compound, space group, functional, result
AlCrS3, Pnma, r2SCAN meta-GGA, "rms displacement at 298 K (Al, a) 0.103 Å; rms displacement at 298 K (Al, b) 0.087 Å; rms displacement at 298 K (Al, c) 0.099 Å; rms displacement at 298 K (Cr, a) 0.088 Å; rms displacement at 298 K (Cr, b) 0.077 Å; rms displacement at 298 K (Cr, c) 0.084 Å"
orthorhombic Sr3Co2O5Cl2, Imm2, r2SCAN+U, "rms displacement at 298 K (Sr, a) 0.088 Å; rms displacement at 298 K (Sr, b) 0.101 Å; rms displacement at 298 K (Sr, c) 0.087 Å; rms displacement at 298 K (Co, a) 0.072 Å; rms displacement at 298 K (Co, b) 0.086 Å; rms displacement at 298 K (Co, c) 0.076 Å"
triclinic MgFe(CO3)2, P-1, r2SCAN+U, "rms displacement at 298 K (Mg, a) 0.077 Å; rms displacement at 298 K (Mg, b) 0.076 Å; rms displacement at 298 K (Mg, c) 0.080 Å; rms displacement at 298 K (Fe, a) 0.074 Å; rms displacement at 298 K (Fe, b) 0.074 Å; rms displacement at 298 K (Fe, c) 0.079 Å"
hexagonal TiPtGa, P6_3/mmc, r2SCAN meta-GGA, "rms displacement at 298 K (Ti, c) 0.087 Å; rms displacement at 298 K (Ti, perpendicular to c) 0.077 Å; rms displacement at 298 K (Pt, c) 0.089 Å; rms displacement at 298 K (Pt, perpendicular to c) 0.068 Å; rms displacement at 298 K (Ga, c) 0.103 Å; rms displacement at 298 K (Ga, perpendicular to c) 0.070 Å"
monoclinic barium metatantalate (BaTa2O6), C2/m, r2SCAN meta-GGA, "rms displacement at 298 K (O, a) 0.103 Å; rms displacement at 298 K (O, b) 0.098 Å; rms displacement at 298 K (O, c) 0.100 Å"
Sr2MgIrO6, I4/m, r2SCAN meta-GGA, "rms displacement at 298 K (O, c) 0.102 Å; rms displacement at 298 K (O, perpendicular to c) 0.096 Å"
monoclinic LaAgGeTe3, P2_1/m, r2SCAN+rVV10, "rms displacement at 298 K (Ag, a) 0.153 Å; rms displacement at 298 K (Ag, b) 0.124 Å; rms displacement at 298 K (Ag, c) 0.119 Å; rms displacement at 298 K (La, a) 0.107 Å; rms displacement at 298 K (La, b) 0.086 Å; rms displacement at 298 K (La, c) 0.103 Å"
orthorhombic Sr3CaO4, Cmmm, r2SCAN meta-GGA, "rms displacement at 298 K (Sr, a) 0.074 Å; rms displacement at 298 K (Sr, b) 0.074 Å; rms displacement at 298 K (Sr, c) 0.073 Å; rms displacement at 298 K (Ca, a) 0.081 Å; rms displacement at 298 K (Ca, b) 0.081 Å; rms displacement at 298 K (Ca, c) 0.086 Å"
Ni2Ge3O8, C2/m, r2SCAN+U, "rms displacement at 298 K (O, a) 0.072 Å; rms displacement at 298 K (O, b) 0.064 Å; rms displacement at 298 K (O, c) 0.067 Å"
rhombohedral CrVO3, R-3, r2SCAN+U, "rms displacement at 298 K (Cr, c) 0.053 Å; rms displacement at 298 K (Cr, perpendicular to c) 0.053 Å; rms displacement at 298 K (V, c) 0.057 Å; rms displacement at 298 K (V, perpendicular to c) 0.054 Å; rms displacement at 298 K (O, c) 0.067 Å; rms displacement at 298 K (O, perpendicular to c) 0.064 Å"
tetragonal Zn2GeSiAs4, I-4, r2SCAN meta-GGA, "rms displacement at 298 K (As, c) 0.086 Å; rms displacement at 298 K (As, perpendicular to c) 0.085 Å"
orthorhombic SrY2S4, Pnma, r2SCAN meta-GGA, "rms displacement at 298 K (S, a) 0.098 Å; rms displacement at 298 K (S, b) 0.086 Å; rms displacement at 298 K (S, c) 0.092 Å"